DFT results

crystal	space group	system	method	remark	result
wurtzite GaN	-	Ge_Ga–S_N center	r²SCAN	-	lowest energy found relative to the nearest pair (charge +2, 3.23 Å apart) -0.22 eV; lowest energy found relative to the nearest pair (charge +2, 3.73 Å apart) -0.34 eV; lowest energy found relative to the nearest pair (charge +2, 3.74 Å apart) -0.36 eV; lowest energy found relative to the nearest pair (charge +2, 4.54 Å apart) -0.42 eV
2H-AlN	-	S_N–Si_Al center	r²SCAN	-	lowest energy found relative to the nearest pair (charge +2, 3.08 Å apart) 0.02 eV; lowest energy found relative to the nearest pair (charge +2, 3.64 Å apart) -0.20 eV; lowest energy found relative to the nearest pair (charge +2, 4.37 Å apart) -0.31 eV
alpha-Al2O3	-	Hf_Al–N_O center	r²SCAN	-	lowest energy found relative to the nearest pair (charge 0, 3.22 Å apart) 0.29 eV; lowest energy found relative to the nearest pair (charge 0, 3.43 Å apart) 0.34 eV; lowest energy found relative to the nearest pair (charge 0, 3.56 Å apart) 0.53 eV; lowest energy found relative to the nearest pair (charge 0, 3.86 Å apart) 0.55 eV; lowest energy found relative to the nearest pair (charge 0, 4.16 Å apart) 0.60 eV; lowest energy found relative to the nearest pair (charge 0, 4.33 Å apart) 0.60 eV
wurtzite ZnO	-	Cl_O–In_Zn center	r²SCAN	-	lowest energy found relative to the nearest pair (charge +2, 3.23 Å apart) -0.39 eV; lowest energy found relative to the nearest pair (charge +2, 3.79 Å apart) -0.39 eV; lowest energy found relative to the nearest pair (charge +2, 4.57 Å apart) -0.38 eV
monoclinic ZrO2	P21/c	Ga_Zr–V_O center	r²SCAN	-	lowest energy found relative to the nearest pair (charge +1, 4.91 Å apart) 0.81 eV; lowest energy found relative to the nearest pair (charge +1, 5.02 Å apart) 0.87 eV
monoclinic HfO2	P21/c	Al_Hf–Ti_Hf center	r²SCAN	-	lowest energy found relative to the nearest pair (charge -1, 4.54 Å apart) 0.10 eV
zircon-type HfSiO4	-	F_O–N_O center	r²SCAN	-	lowest energy found relative to the nearest pair (charge 0, 4.91 Å apart) 0.39 eV
c-BAs	-	As_B–Si_B center	r²SCAN	-	lowest energy found relative to the nearest pair (charge +3, 4.78 Å apart) -0.25 eV
zinc-blende InP	F-43m	Si on In's site next to Sn on In's site	r²SCAN	-	lowest energy found relative to the nearest pair (charge +2, 5.91 Å apart) -0.12 eV
Si-I	-	As_Si–In_Si center	r²SCAN	-	lowest energy found relative to the nearest pair (charge 0, 3.85 Å apart) 0.50 eV; lowest energy found relative to the nearest pair (charge 0, 4.52 Å apart) 0.55 eV; lowest energy found relative to the nearest pair (charge 0, 5.45 Å apart) 0.58 eV
rutile TiO2	P42/mnm	F_O–F_O center	r²SCAN	sensitive to the host's soft mode	lowest energy found relative to the nearest pair (charge +2, 3.9 Å apart) 0.53 eV; lowest energy found relative to the nearest pair (charge +2, 3.96 Å apart) 0.61 eV; lowest energy found relative to the nearest pair (charge +2, 4.45 Å apart) 0.09 eV
zinc blende Si0.5Ge0.5	-	P_Ge–P_Ge center, chemically ordered alloy	r²SCAN	P_Ge–P_Ge can rearrange into a lower defect	lowest energy found relative to the nearest pair (charge +2, 5.55 Å apart) -0.13 eV
c-BN	-	C_N–O_N center	r²SCAN	-	lowest energy found relative to the nearest pair (charge 0, 3.61 Å apart) 0.27 eV
CaF2	Fm-3m	La on Ca's site next to a vacancy of F	r²SCAN	La_Ca–v_F(+2) is lower with its parts further apart	lowest energy found relative to the nearest pair (charge +2, 4.51 Å apart) -0.48 eV
zinc blende AlAs	F-43m	O_As–V_Al center	r²SCAN	-	lowest energy found relative to the nearest pair (charge -2, 4.71 Å apart) 1.57 eV
zinc blende ZnTe	-	Cl_Te–Cl_Te center	r²SCAN	-	lowest energy found relative to the nearest pair (charge +2, 6.11 Å apart) -0.02 eV
zinc blende CdTe	-	As_Te–In_Cd center	r²SCAN	-	lowest energy found relative to the nearest pair (charge 0, 5.44 Å apart) 0.33 eV
wurtzite BeO	P63mc	B on Be's site next to Li on Be's site	r²SCAN	-	lowest energy found relative to the nearest pair (charge 0, 3.8 Å apart) 0.29 eV
4H-SiC	-	Cl_C–Ga_Si center	r²SCAN	-	lowest energy found relative to the nearest pair (charge +2, 3.61 Å apart) 0.88 eV
rock salt MgO	-	F_O–V_Mg center	r²SCAN	-	lowest energy found relative to the nearest pair (charge -1, 3.64 Å apart) 0.77 eV; lowest energy found relative to the nearest pair (charge -1, 4.7 Å apart) 0.69 eV
zinc blende GaAs	-	Cu_Ga–Mg_Ga center	r²SCAN	-	lowest energy found relative to the nearest pair (charge -3, 5.67 Å apart) -0.19 eV
zinc blende GaP	F-43m	Mg_Ga–V_Ga center	r²SCAN	Mg_Ga–v_Ga can rearrange into a lower defect	lowest energy found relative to the nearest pair (charge -4, 5.45 Å apart) -0.27 eV
bixbyite Y2O3	-	Al_Y–Hf_Y center	r²SCAN	-	lowest energy found relative to the nearest pair (charge +1, 5.31 Å apart) 0.19 eV; lowest energy found relative to the nearest pair (charge +1, 5.35 Å apart) 0.13 eV
rhombohedral LaAlO3	R-3c	N_O–V_La center	r²SCAN	-	lowest energy found relative to the nearest pair (charge -4, 4.56 Å apart) -0.12 eV; lowest energy found relative to the nearest pair (charge -4, 4.64 Å apart) -0.14 eV; lowest energy found relative to the nearest pair (charge -4, 4.65 Å apart) -0.14 eV; lowest energy found relative to the nearest pair (charge -4, 4.74 Å apart) -0.16 eV
zircon (ZrSiO4)	-	F_O–P_Si center	r²SCAN	-	lowest energy found relative to the nearest pair (charge +2, 3.32 Å apart) -0.90 eV; lowest energy found relative to the nearest pair (charge +2, 3.56 Å apart) -0.92 eV; lowest energy found relative to the nearest pair (charge +2, 4.01 Å apart) -0.86 eV; lowest energy found relative to the nearest pair (charge +2, 4.36 Å apart) -0.96 eV
bixbyite In2O3	Ia-3	F_O–Ga_In center	r²SCAN	-	lowest energy found relative to the nearest pair (charge +1, 3.83 Å apart) 0.28 eV; lowest energy found relative to the nearest pair (charge +1, 4.03 Å apart) 0.30 eV; lowest energy found relative to the nearest pair (charge +1, 4.28 Å apart) 0.29 eV; lowest energy found relative to the nearest pair (charge +1, 4.3 Å apart) 0.26 eV; lowest energy found relative to the nearest pair (charge +1, 4.31 Å apart) 0.30 eV; lowest energy found relative to the nearest pair (charge +1, 4.34 Å apart) 0.28 eV
cuprite (Cu2O)	-	Zn_Cu–Zn_Cu center	r²SCAN	-	lowest energy found relative to the nearest pair (charge +2, 4.25 Å apart) 0.00 eV
cubic Sc2O3	Ia-3	Si on Sc's site next to Si on Sc's site	r²SCAN	-	lowest energy found relative to the nearest pair (charge +2, 4.92 Å apart) 0.72 eV; lowest energy found relative to the nearest pair (charge +2, 4.97 Å apart) 0.55 eV
β-Ga2O3	-	Cl_O–Mg_Ga center	r²SCAN	-	lowest energy found relative to the nearest pair (charge 0, 3.53 Å apart) 0.27 eV; lowest energy found relative to the nearest pair (charge 0, 3.65 Å apart) 0.30 eV; lowest energy found relative to the nearest pair (charge 0, 4.4 Å apart) 0.36 eV
diamond (C)	-	Be_C–Sn_C center	r²SCAN	-	lowest energy found relative to the nearest pair (charge -2, 2.52 Å apart) -1.76 eV; lowest energy found relative to the nearest pair (charge -2, 2.95 Å apart) -1.71 eV; lowest energy found relative to the nearest pair (charge -2, 3.56 Å apart) -1.27 eV
A-La2O3	-	N_O–N_O center	r²SCAN	a level of N_O–N_O may be missing	lowest energy found relative to the nearest pair (charge -2, 3.94 Å apart) -0.02 eV; lowest energy found relative to the nearest pair (charge -2, 4.89 Å apart) -0.06 eV
diamond-cubic Ge	Fd-3m	Ga on Ge's site next to Si on Ge's site	r²SCAN	-	lowest energy found relative to the nearest pair (charge -1, 4.01 Å apart) -0.03 eV; lowest energy found relative to the nearest pair (charge -1, 4.71 Å apart) -0.02 eV; lowest energy found relative to the nearest pair (charge -1, 5.68 Å apart) -0.03 eV